First-principles data

When TiW$_{2}$MoSi$_{8}$ (Pmmm) is calculated with HSE, the theoretical band gap is 0.00 eV. When CsKH$_{2}$ (R3m) (using the RbKH$_{2}$ cell parameters) is calculated with r²SCAN, the mean distance to the nearest neighbour is 2.846 Å and the mean distance from the Cs site to its 6 nearest neighbours is 3.027 Å. When InGa$_{6}$P$_{7}$ (Imm2) ((001) plane strained biaxially by +1.6%) is calculated with GGA-PBEsol, the energy relative to the unstrained cell is 4.214 meV/atom and the mean in-plane stress, positive in tension is 1.991 GPa. We ran PET-OMat-S (machine-learned potential) on ScSbSe$_{3}$ (P2$_{1}$/m) and found that its energy of formation is -0.96 eV per atom. When ScZrIn (P6$_{3}$/mmc) is calculated with HSE, the energy of formation is -0.36 eV per atom. We ran HSE06+D3 on montroydite (HgO) (Pnma) (+2% equibiaxial strain in (001), other strain components zero) and found that its lowest optical phonon at the zone centre (negative if imaginary) is 36.38 cm⁻¹. We ran HSE on Y$_{4}$OS$_{3}$ (Cmmm) and found that its volume is 19.1 Å³ per atom. We ran HISS on TaAu (P4/mmm) (using the TaPt cell parameters) (remark: without LO-TO splitting) and found that its top optical phonon is 184 cm⁻¹.